Simulation summary

Compound  Case  Method  Remark  Thermochemical threshold energy at 0 K [eV]
electron-attachment-induced cleavage of vapor-phase SiF(NH2)2 into neutral Si(NH2)2 and the atomic fluorine anion  -  CCSD(T)//ωB97X-D3(BJ)  not checked against measurements  1.19
the gas-phase dissociative electron attachment e⁻ + Ti(vinyl)Cl3 → TiCl3 + C2H3⁻  -  CCSD(T)//ωB97X-D3(BJ)  not checked against measurements; some of this molecule's thresholds have a large triples correction  2.05
gas-phase electron-impact dissociative ionization Rh(CO)3(NO) + e⁻ → NO⁺ + Rh(CO)3 + 2e⁻  -  PBE0-D3(BJ)//ωB97X-D3(BJ)  not checked against measurements  11.02
gas-phase dissociative electron attachment e⁻ + EtC≡CEt → CH3CH2CC + C2H5⁻  parent molecule: 3-hexyne  PBE0-D3(BJ)//ωB97X-D3(BJ)  not checked against measurements  5.68
gas-phase dissociative ionization e⁻ + SnCl3(SMe) → SnCl2(SMe)⁺ + Cl + 2 e⁻  -  r2SCAN-D4//ωB97X-D3(BJ)  not checked against measurements  11.41
gas-phase dissociative ionization e⁻ + MgCl(OMe) → Mg(OMe)⁺ + Cl + 2 e⁻  -  CCSD(T)//ωB97X-D3(BJ)  not checked against measurements  12.12
gas-phase dissociative ionization e⁻ + GaMe3(PH3) → GaMe2(PH3) + CH3⁺ + 2 e⁻  -  ωB97M-V//ωB97X-D3(BJ)  not checked against measurements  13.00
gas-phase dissociative electron attachment e⁻ + SiH2(NMe2) → SiH2⁻ + NMe2  -  ωB97M-V//ωB97X-D3(BJ)  not checked against measurements  1.88
gas-phase dissociative ionization e⁻ + SiMe(NH2)3 → Si(NH2)3⁺ + CH3 + 2 e⁻  -  r2SCAN-D4//ωB97X-D3(BJ)  not checked against measurements  9.13
ion-pair production in the gas phase (e + SbO(OH)2 → SbO(OH)⁺ + OH⁻ + e)  -  ωB97M-V//ωB97X-D3(BJ)  not checked against measurements  9.92
gas-phase dissociative ionization e⁻ + AlMe(OMe)2 → AlMe(OMe)⁺ + OCH3 + 2 e⁻  -  r2SCAN-D4//ωB97X-D3(BJ)  not checked against measurements  11.15
dissociative electron attachment to gas-phase RuF3(OH) forming OH⁻ and RuF3  -  PBE0-D3(BJ)//ωB97X-D3(BJ)  not checked against measurements; a ground state's spin is unsure  1.15